SnGe5N8 [Pm, #6] by PET-OMAD-S (machine-learned potential) -> frequency of the lowest Γ-point optical mode (negative values denote imaginary frequencies) 62.13 cm⁻¹
double perovskite Sr2AlSbO6 by PBE -> frequency of the lowest Γ-point optical mode (negative values denote imaginary frequencies) -90.17 cm⁻¹, mean clamped-ion dielectric constant 4.000
LuYO3 [P3m1, #156] by PBEsol -> frequency of the lowest Γ-point optical mode (negative values denote imaginary frequencies) 122.7 cm⁻¹, mean clamped-ion dielectric constant 4.440, orientationally averaged refractive index in the long-wavelength limit 2.107, optical anisotropy Δn (ne − no) -0.036
Re3P [I-42m] by MACE-MPA-0 (machine-learned potential) -> frequency of the lowest Γ-point optical mode (negative values denote imaginary frequencies) -30.45 cm⁻¹
InGaS2 [P4/mmm, #123] by PET-MAD-S 1.6 (machine-learned potential) -> frequency of the lowest Γ-point optical mode (negative values denote imaginary frequencies) -61.60 cm⁻¹
WSeTe, 2D form by PBE -> frequency of the lowest Γ-point optical mode (negative values denote imaginary frequencies) 80.48 cm⁻¹
AlInO3 [R-3c, #167] by SevenNet-0 (machine-learned potential) -> frequency of the lowest Γ-point optical mode (negative values denote imaginary frequencies) -138.9 cm⁻¹
Hf3NbO8 [Amm2] by SevenNet-l3i5 (machine-learned potential) -> frequency of the lowest Γ-point optical mode (negative values denote imaginary frequencies) 61.86 cm⁻¹
Al3PAs2 [P3m1, #156] by PBEsol -> frequency of the lowest Γ-point optical mode (negative values denote imaginary frequencies) 65.21 cm⁻¹, mean clamped-ion dielectric constant 9.116
WSSe, sheet, +0.8% biaxial strain in its plane by Stillinger-Weber (force field) -> frequency of the lowest Γ-point optical mode (negative values denote imaginary frequencies) 201.1 cm⁻¹
HfO2 [P42/nmc] by LDA -> frequency of the lowest Γ-point optical mode (negative values denote imaginary frequencies) 103.6 cm⁻¹
ScBiO2Te [I4mm, #107], at the lattice parameters of ScBiO2Se by MACE-MPA-0+D3(BJ) (machine-learned potential) -> frequency of the lowest Γ-point optical mode (negative values denote imaginary frequencies) 96.74 cm⁻¹